With HSE06, we obtain for a (001) film of TaSn (about 11 Å thick, with Ga for the outermost Sn) a work function of 4.1 eV.
Calculations on the strontium titanium aluminum oxide Sr₃TiAl₂O₉ in P3̄m1 with OFR2 (remark: doubtful: the average over energy may be far from the value at the Fermi level itself, and can even change the other way) yield a density of states within about 0.4 eV of the Fermi level of 0.552 states/eV per atom.
Calculations on the manganese nickel phosphide Mn₃NiP₄ in Pm with MACE-MPA-0 (machine-learned potential) yield a volume of 11 Å³/atom.
With vdW-DF-cx, we obtain for the (100) surface of Mg7Sn in I4/mmm (11.2 Å film) a calculated band gap of 0.0 eV.
Calculations on a Mo substitutional on Hf in AlB2-type HfB₂ (1-in-8 replacement) with HSE06 yield a density of states within about 0.4 eV of the Fermi level of 0.130 states/eV per atom.
Calculations on a Ti substitutional on Sc in Sc₂NiAl₈ intermetallic in P4/mmm (1-in-8 replacement) with r2SCAN yield a density of states within about 0.4 eV of the Fermi level of 0.312 states/eV per atom.
Calculations on half-Heusler NaCdAs (110) (film 13.8 angstroms in thickness) with HSE06 yield a calculated smallest direct gap of 0.652 eV.
Calculations on a Tl substitutional on Al in FePd₆Al intermetallic in P4/mmm (1-in-4 replacement) with rMS-RPBEl yield a density of states within about 0.4 eV of the Fermi level of 0.755 states/eV per atom, a spin polarisation near the Fermi level of -12.49 %, a net spin moment of the cell of 18.35 μB and a largest spin moment on one atom of 3.454 μB.
With PBEsol+SOC, we obtain for the (112̄0) face of potassium vanadium selenide KVSe₂ in P6₃/mmc (film 3.5 angstroms in thickness) (remark: doubtful: it includes the strain energy of another functional's geometry) a surface energy of 0.5 J/m2.
With LAK, we obtain for a Sn substitutional on As in chalcopyrite MgSiAs₂ (12.5% Sn doping) a net spin moment of the cell of 1 μB and a largest spin moment on one atom of 0.427 μB.
With LDA, we obtain for 2Ha-TaSe₂ a density of states within about 0.4 eV of the Fermi level of 0.661 states/eV per atom.
Calculations on the niobium telluride Nb₃Te₂ in I4/mmm with rev-vdW-DF2 yield a density of states within about 0.2 eV of the Fermi level of 0.501 states/eV per atom.
With r2SCAN+D3(BJ)-ATM, we obtain for the zirconium tin sulfide ZrSn₄S₁₀ in C2/m an energy of formation of -0.8 eV/atom.
With PET-OMAD-S (machine-learned potential), we obtain for the calcium magnesium carbide Ca₇MgC₁₆ in Fmmm a volume of 16 Å³/atom.
With LDA, we obtain for Zr2Ir6B in Fm-3m (remark: doubtful: it includes the strain energy of another functional's geometry) an energy of formation of -0.9 eV/atom.
With PBEsol, we obtain for a Pb substitutional on Ga in titanium gallium carbide Ti₃GaC in R3̄m (1-in-7 replacement) a substitution energy of 0.8 eV.